Task: estimate the r2SCAN+rVV10 result for one Fe atom on suspended single-layer 1H-WS₂ with a pair of neighbouring V_S in the upper face (as adsorbed, bottom-side approach).
Answer: Bader charge of Fe 0.77 e, Hirshfeld moment of Fe 2.75 μB, net spin moment 2 μB, shortest Fe-S distance 2.19 Å and shortest Fe-W distance 2.61 Å

Task: estimate the ωB97M-V//ωB97X-D3(BJ) result for the gas-phase reaction Ru(C2H5)Cp(CO)2 + cyclo[OSiH2OSiH2OSiH2OSiH2] → Ru(OSiH2OSiH2OSiH2OSiH2CH2CH3)Cp(CO)2 (second reactant: a molecular model of a siloxane ring of four Si; surface modeled: silica).
Answer: Eckart tunneling factor at the highest transition state (100 °C) 1, Eckart tunneling factor at the highest transition state (200 °C) 1, Eckart tunneling factor at the highest transition state (300 °C) 1 and Eckart tunneling factor at the highest transition state (400 °C) 1

Q: What does DFT-r2SCAN give for titanium-doped Hf₀.₅Zr₀.₅O₂, monoclinic P21/c polymorph, 6.25% cation-site doping (lattice-matched to the polar phase's (111) plane under -2% biaxial strain, own minimum-energy orientation, cation disorder from a single Hf₁₅Zr₁₅Ti₂O₆₄ SQS) (remark: not checked against measurements; the monoclinic phase is strongly distorted)?
A: The mean static permittivity (at fixed strain) is 22.4, the static permittivity normal to the film (at fixed strain, with its long axis at about 55° to the film's normal, its twofold axis at about 55° to the film's normal and the normal within its acute angle) is 20.9, the mean optical permittivity is 4.78, the lowest principal static permittivity (at fixed strain) is 16.2, the middle principal static permittivity (at fixed strain) is 22.3 and the highest principal static permittivity (at fixed strain) is 28.7.

Q: What does r2SCAN-D4//ωB97X-D3(BJ) give for the electron-attachment-induced cleavage of vapor-phase AlH₂(PH₃) into neutral AlH(PH₃) and the atomic hydrogen anion (remark: not checked against measurements)?
A: The thermochemical threshold energy at 0 K is 1.96 eV.

Q: What does scalar-relativistic MP2 give for an isolated system of one neutral phosphorus atom and one neutral lead atom (energies in the center-of-mass system, classical scattering by the repulsive branch of the lowest state identified) (remark: not checked against measurements)?
A: The momentum-transfer cross section (at 100 eV) is 4.35 Å², the momentum-transfer cross section (at 300 eV) is 2.69 Å² and the momentum-transfer cross section (at 1000 eV) is 1.45 Å².

Task: estimate the DFT-PBEsol result for a 6-atom Cu cluster on TiN(111), with a full layer of O in the places of the next N, and H on one O in three (lowest form found, unreacted with the surface) (remark: the same calculation in r2SCAN+rVV10 missed its lab check; the intact adatom is only metastable; rests on an intact structure that is metastable against reacting with the surface; an idealized termination).
Answer: binding energy per atom against isolated adatoms (positive if bound) 1.37 eV and energy to detach one atom as an isolated adatom 1.96 eV

Task: estimate the scalar-relativistic PBE0 result for an isolated system of one neutral yttrium atom and one neutral tellurium atom (energies in the center-of-mass system, classical scattering by the repulsive branch of the lowest state identified) (remark: not checked against measurements).
Answer: momentum-transfer cross section (at 100 eV) 5.67 Å², momentum-transfer cross section (at 300 eV) 3.47 Å², momentum-transfer cross section (at 1000 eV) 1.88 Å² and momentum-transfer cross section (at 3000 eV) 1.00 Å²

Q: What does rev-vdW-DF2//r2SCAN+rVV10 give for (cyclopentadienyl)tris(dimethylamido)hafnium adsorbed on a full inhibitor layer of hexanethiol (bound by HexSH → C6H13S* + ½ H2; 6.1 per nm²) on bare W(110) (1.48 nm² cell) (remark: not checked against measurements)?
A: The molecular adsorption energy (negative if bound) is -0.34 eV.

Task: estimate the RPBE on rescaled r2SCAN geometries result for O bound to the Al vacancy in RuAl (Pm3̄m) (2 Al and 2 Ru neighbouring O, after migration of one Ru from its own sublattice to that of Al, energy to create the vacancy included, O supplied by H₂O liberating H₂, Al removed to a pure Al reservoir) (remark: not checked against measurements).
Answer: solution energy (without zero-point energy) 4.65 eV and solution energy (with zero-point energy from r2SCAN) 4.43 eV

Q: What does transition-state theory on rev-vdW-DF2//r2SCAN+rVV10 give for MoO2Cl2 adsorbed on a full inhibitor layer of 1-hexyne (bound by BuCCH → C6H9* + ½ H2; 5.9 per nm²), less one molecule per cell, on pristine Mo(110) (supercell area of 1.54 nm²) (remark: not checked against measurements; it binds more strongly between the inhibitors; with estimated vibrations)?
A: The log10 of the rate constant of molecular desorption in s⁻¹ (250 °C) is 12.9.

Q: What does r2SCAN+rVV10 give for one N2 molecule in amorphous SiO₂ (low density) (static structure, most stable location in one simulation box, center-to-nearest-atom distance in undisturbed glass: 3.28 Å, shortest contact: N···O 3.17 Å) (remark: the glass is a bond-switching model)?
A: The Bader charge of the molecule is 0.00 e, the bond length in the molecule is 1.112 Å, the largest displacement of an atom of the glass is 0.03 Å and the strain energy of the glass is 0.00 eV.

Task: estimate the DFT-r2SCAN result for Ag(Ga) in InGaZnO₄ (P2/m) (cation-ordered structure, total magnetic moment 1 μB for q = +1 and 0 μB for q = 0) (remark: one charge would lose its carrier to a band; depends on the cell's size; such barriers missed their lab check, and real ones can be far lower).
Answer: classical capture barrier from the configuration-coordinate curves (hole capture at charge 0) 0.15 eV

Q: What does rev-vdW-DF2//r2SCAN+rVV10 give for the reaction O-H* + MgCp2 → O-Mg(C5H5)* + CpH (first ligand exchange) on hydroxylated MgO(111), with 13.1 bridging OH per nm² (0.91 nm² cell) (remark: not checked against measurements)?
A: The adsorption energy before reaction (negative if bound) is -1.44 eV, the reaction energy (from the separated reactants to the separated products) is -0.84 eV, the reaction energy (from the separated reactants to the adsorbed products, before desorption) is -1.16 eV and the desorption energy of the gaseous product is 0.32 eV.

Task: estimate the ωB97M-V without VV10//ωB97X-D3(BJ) result for gaseous MgEt2 (name: diethylmagnesium).
Answer: dipole moment 0.44 D

Task: estimate the B3LYP-D4/C-PCM result for the second intermediate in the aqueous cleavage of the Si-N bond of Si(NH2)2-NH in the ring Si(NH2)2NH(SiH2NH) (a cluster model of silicon nitride) by HF (3 further explicit waters, etchant at 1 mol/L, associative path; at this point: adduct).
Answer: Si-N distance (bond to the leaving group) 2.124 Å, Si-F distance (new bond) 1.677 Å and angle between the new bond and the bond to the leaving group 173 degrees

Q: What does PBEsol on r2SCAN geometries give for slip by 1/3[1̄21̄0] on the (101̄0) plane in ZnO (P6₃mc) (interplanar spacing 1.87 Å at the slip plane, free-hole concentration 10×10²⁰ cm⁻³) (remark: not checked against measurements)?
A: The unstable stacking fault energy (relaxed only along the normal) is 1100 mJ/m².

Q: What does RPA+rSE@PBEsol//r2SCAN+rVV10 give for AlMe2Cl adsorbed on bare Si(111), with adatoms and rest atoms (2×2) (molecularly adsorbed at 0.65 per nm²) (remark: not checked against measurements; partly dissociated, with a bond stretched by over 18%; counts from the monomer, though the vapour can be largely dimers; at best metastable, as a reacted form is lower in r2SCAN+rVV10)?
A: The adsorption energy (negative if bound) is -1.59 eV.

Task: estimate the HSE06-D3(BJ)//r2SCAN+rVV10 result for the reaction Al* + 3 F* + H(Me2amd)(g) → Al vacancy + AlF2(Me2amd)(g) + HF(g) (Me2amd = N,N'-dimethylacetamidinate) at a top Al atom (originally bonded to 5 F) on α-AlF3(01-12) at its fivefold site (1.92 nm² cell) (remark: r2SCAN+rVV10 missed its lab check on which materials etch).
Answer: overall reaction energy per atom removed 4.75 eV

Task: estimate the rev-vdW-DF2 result for the reaction CH3C(O)CHCCH2* → CH3CO* + CH2CCH* on Si-terminated IrSi(011) (axes b < a < c) (remark: this method missed its lab check).
Answer: activation barrier from the adsorbed reactant 0.84 eV and energy of the transition state relative to the gas-phase reactant -2.10 eV

Q: What does DD-PBE0 give for the nitrogen-on-oxygen substitutional defect in amorphous indium-gallium-zinc oxide (In:Ga:Zn molar ratio of 10:1:1) (on O site, pre-defect bond distances to Ga/In/In = 1.84/2.04/2.14 Å) (remark: a learned potential made the glass; not checked against measurements, and a related check on crystals missed; a single hole may be bound too weakly; one site in one model)?
A: The transition level below conduction band (+1/0) is 0.84 eV, the transition level below conduction band (0/-1) is 0.98 eV, the transition level above valence band (+1/0) is 1.86 eV and the transition level above valence band (0/-1) is 1.72 eV.

Task: estimate the ωB97X-D3(BJ) result for the gas-phase reaction SiCl3(CH2CH2CH3) + Si(OOH)(OSiH3)3 → Si(OSiH3)3(OOSiCl2(CH2CH2CH3)) + HCl (second reactant: a molecular model of a hydroperoxide; surface modeled: silica).
Answer: reaction entropy at 298 K and 1 bar -56.1 J/(mol K) and zero-point contribution to the reaction enthalpy -11.0 kJ/mol

Q: What does r2SCAN + T-matrix and Boltzmann transport give for H(N) in wurtzite AlN (P6₃mc) (q = -1, S = 1/2, H relaxed into an interstitial-vacancy-like geometry, no electron-phonon scattering, orientational average) (remark: this method missed its lab check on dopants that give free carriers; the defect's scattering is probably a little low; leaves out scattering by the defect's spin or reorientation; the change in the bonds probably reaches beyond the atoms calculated; rough, as it's largely extrapolated to long waves)?
A: The lattice thermal conductivity at 300 K (1e21 defects/cm³) is 30.4 W/(m K).

Q: What does HSE06 on r2SCAN geometries give for an O atom (of a hydroxyl; neighbours Ga at 1.83 Å (which has 4 O), Zn at 2.00 Å (4 O); H at 1.035 Å; 1.04 Å from the defect) at interstitial H (charge +1; as a hydroxyl; nearest metals Ga at 2.3 Å, Zn at 2.3 Å, Ga at 2.4 Å, Ga at 2.6 Å and Zn at 2.8 Å) in amorphous oxide of Ga and Zn in the atomic ratio 1:1 (remark: such values missed their lab check; a learned potential made the glass)?
A: The quadrupole coupling C_Q of ¹⁷O is 4.31 MHz and the field-gradient asymmetry η is 0.65.

Task: estimate the DFT-PBEsol result for Ca3Ni4Ga4 (I-43m) (r2SCAN structure).
Answer: product ρλ of resistivity and mean free path (constant mean free path) 22.6 ×10⁻¹⁶ Ω m²